Formula & Space group & Theory & Unit cell dimension a [Å] & Cell parameter along the c axis [Å] & ρ [g/cm³] & Average nearest-neighbor distance ⟨d$_{NN}$⟩ [Å] & min. internuclear distance [Å] & experiment \\
\hline
hexagonal InMo$_{3}$Se$_{3}$ & P6$_{3}$/m & DFT-PBEsol & 8.747 & 4.475 & 7.163 & 2.692 & 2.590 & a = 8.881 Å \\
In2Al3As4Sb & R3m & DFT-PBEsol & 4.202 & 51.38 & 4.642 & 2.509 & 2.449 & - \\